{"compound": "shorted capacitor of wurtzite Al0.67Sc0.33N (0001) on Mo(110) and under Ti-ended TiN(111)", "system": "8 cation planes thick, ordered alloy with zigzag chains of the rarer cation, bcc Mo and rock-salt TiN strained to fit the film, abrupt single-domain model, polarized away from the top interface, at the interface that the polarization points away from", "method": "r2SCAN+rVV10", "remark": "not checked against measurements; the top electrode is strained by up to 5.6%", "N_contacts/A for N(film)–Ti(electrode) [per nm²]": 25.3, "min. contact length (film N to electrode Ti) [Å]": 2.22, "average N(film)–Ti(electrode) bond length [Å]": 2.30, "N_contacts/A for Al(film)–Ti(electrode) [per nm²]": 14.5, "min. contact length (film Al to electrode Ti) [Å]": 2.63, "average Al(film)–Ti(electrode) bond length [Å]": 2.87}